- BaSrCdTeO$_6$ (#8): mBEEF CBM effective mass 0.36 m0
- Rb$_2$CdO$_2$ (#139): mBEEF CBM effective mass 0.71 m0